Simulation summary

With r2SCAN ΔSCF on r2SCAN+rVV10 geometries, we obtain for an O atom (in C6H20HfN3O3Sn; bonded to H and Hf; one of 2 alike) of the adsorbed product of the step Hf-O-H* + Sn(NMe2)4 → Hf-O-Sn(NMe2)3* + HNMe2 (earlier: HfCl4 binds at O-H and loses Cl as HCl, then H2O replaces the grafted group's Cl with OH, releasing HCl (three times)) on α-cristobalite SiO2 (101) with silanol number αOH = 4.9 nm⁻² (single silanols) (surface coverage 0.61 nm⁻²) (remark: its lab check passed, but had no case like this; the product may have lower forms) an O 1s binding energy (referenced to the vacuum level of the adsorbate-free surface, calibrated to one measured line) of 537.41 eV, a XPS chemical shift of O 1s from the substrate component of -0.57 eV, an initial-state contribution to the substrate-referenced oxygen 1s binding-energy shift of -0.51 eV and a final-state component of the O 1s CLS (referenced to the substrate line) of -0.06 eV. With r2SCAN ΔSCF on r2SCAN+rVV10 geometries, we obtain for a Hf atom (in C11H22HfN3; bonded to 3 N and C, and to Ru and Al of the surface) of reacted HfCp(NMe2)3 (split into C11H22HfN3 (on Al and Ru) and H (on Ru)) on clean RuAl(110) (surface coverage 1.00 nm⁻²) (remark: not checked against measurements; other products may be lower; less sure for a transition metal in a compound) a core-level Hf 4f7/2 binding-energy shift (relative to Hf bonded to 3 N and 5 C in gaseous HfCp(NMe2)3, after adding the adsorbate-free surface's work function) of -0.48 eV, an initial-state part of the Hf 4f7/2 shift (relative to Hf bonded to 3 N and 5 C in gaseous HfCp(NMe2)3, after adding the adsorbate-free surface's work function) of 1.47 eV and a final-state (screening) part of the Hf 4f7/2 shift (relative to Hf bonded to 3 N and 5 C in gaseous HfCp(NMe2)3, after adding the adsorbate-free surface's work function) of -1.95 eV. With r2SCAN+rVV10, we obtain for an isolated Ru adatom on Mo(110) with 25% Ni in the top layer (remark: not checked against measurements; the program warned about an electronic state; the added element's arrangement is assumed) a hopping barrier along the easiest diffusion direction of 0.796 eV. With harmonic transition-state theory on RPBE//rev-vdW-DF2, we obtain for CH3C(CH2)(O)C(CH)CH2* → CH3C(CH)(O)C(CH)CH2* + H* on Ru(10-11) a log10 of the forward rate coefficient in s⁻¹ at 200 °C of 7.1, a log10 of the forward rate coefficient in s⁻¹ at 300 °C of 8.2, a log10 of the forward rate coefficient in s⁻¹ at 400 °C of 8.9 and a base-10 logarithm of the per-site reverse rate constant in s⁻¹ at 300 °C and unit coverages of 8.2. Calculations on an O atom (bonded to 2 Ga and 1 Zn; 2.84 Å from the defect) at interstitial H (charge -1; as a hydroxyl; nearest metals Ga at 2.6 Å, Zn at 2.6 Å, Ga at 2.7 Å, Zn at 2.7 Å and In at 3.0 Å) in InGaZnO4 quenched into the amorphous state at 270 K ps⁻¹ with r2SCAN meta-GGA (remark: such values missed their lab check; a learned potential made the glass; it may ionize in a larger cell; metals trap two of the electrons, and in HSE06 such forms are almost never as stable as charge +1; includes a lasting rearrangement of the glass) yield an electric quadrupole coupling constant C_Q of the O-17 nucleus of 5.84 MHz and a η (EFG) of 0.18. With HSE06 hybrid DFT, we obtain for an Al substitutional complexed with a N substitutional (AlSi–NSi) in diamond cubic Si (space group Fd-3m, No. 227) (Q = -1, S = 1/2, point group ~Cs) a total spin population on the Al atoms of 0.01 electrons, a total spin population on the N atoms of 0.09 electrons and a total spin population on the Si atoms of 0.90 electrons. Calculations on an O atom (bonded to 2 In, 1 Ga and 1 Zn; to 1 In, 1 Ga and 1 Zn without the defect; 3.93 Å from the defect) at an O vacancy holding one H (charge -1; as H on metal; the missing O was bonded to 2 In and 2 Ga; nearest metals In at 2.0 Å, In at 2.3 Å, Ga at 2.3 Å, Ga at 2.3 Å and In at 2.9 Å) in amorphous phase of In-Ga-Zn-O with 3:2:1 cation stoichiometry with HSE06 on r2SCAN geometries (remark: such values missed their lab check; a learned potential made the glass; it may ionize in a larger cell; metals trap two of the electrons, and in HSE06 such forms are almost never as stable as charge +1; the sign means little, as η is near 1) yield an electric quadrupole coupling constant C_Q of the O-17 nucleus of 2.34 MHz. With DFT (PBEsol), we obtain for the Σ29 (423)[11-2] coincidence site lattice symmetric tilt boundary in fcc rhodium (remark: the same calculation in r2SCAN missed its lab check) a γGB of 1.513 J m-2. Calculations on the gas-phase dissociative electron attachment e⁻ + MgCl(SH) → Mg(SH)⁻ + Cl with CCSD(T)//ωB97X-D3(BJ) (remark: not checked against measurements) yield a thermochemical threshold at 0 K of 3.31 eV. Calculations on a 5-atom Ru cluster on bare rutile TiO2(110) (unreacted with the surface) with DFT (PBEsol) (remark: the same calculation in r2SCAN+rVV10 missed its lab check; depends on the slab's thickness) yield an energy of the heaped or upright form less the flat-lying form of -1.70 eV. With binary-encounter-Bethe (BEB) theory on Hartree-Fock orbitals with an ωB97M-V threshold, we obtain for gaseous Si(iPr)F3 (name: trifluoro(isopropyl)silane) (remark: not checked against measurements) a kiz (Maxwellian, Te = 2 eV) of 8.2e-17 m³/s, a kiz (Maxwellian, Te = 3 eV) of 9.7e-16 m³/s, a kiz (Maxwellian, Te = 5 eV) of 8.8e-15 m³/s and a kiz (Maxwellian, Te = 10 eV) of 6.1e-14 m³/s. Calculations on an O atom (bonded to 4 Ga at 1.90 to 2.17 Å) in amorphous gallium-zinc oxide (5:1 Ga:Zn) (no defects, quench #1) with LAK on r2SCAN geometries (remark: such values missed their lab check; a learned potential made the glass) yield an electric quadrupole coupling constant C_Q of the O-17 nucleus of 2.60 MHz. Calculations on Ru at the Σ11 (332)[1-10] symmetric tilt grain boundary in fcc Cu (one solute atom per 1.20 nm²) with RPBE (remark: the same calculation in r2SCAN missed its lab check) yield an energy change on moving the solute from a substitutional site in bulk Cu to the most stable segregation site of 0.02 eV. With ωB97M(2)//PBE0-D3(BJ), we obtain for the gas-phase reaction Co(CF3)(CO)4 → Co(CO)4 + CF3 (remark: far from the other functionals) a bond dissociation enthalpy at 298 K of 256.3 kJ/mol. With r2SCAN+rVV10, we obtain for the reaction Si-H + H2 → Si-H + H2 of one molecule with one Si-H bond in amorphous Si44N62H26 (a model of SiN:H at 20 at.% H concentration) (attack at Si bearing 1 H and 3 N, leaving H attached to 1 Si, one 1.45 Å bond chosen as representative) (remark: the glass is a bond-switching model) a zero-point vibrational energy correction for the pre-reactive complex with respect to the separated molecule and glass of 0.16 eV. With r2SCAN meta-GGA, we obtain for Ti substituting for Ga at an intrinsic stacking fault (ISF) on (111) in GaSb (space group F-43m, No. 216) (in the q = +1 charge state) (remark: not checked against measurements) a dopant segregation energy at the site closest to the fault plane, taken from the side of the polar fault with the lower dopant energy, negative values meaning segregation is favored of -0.114 eV.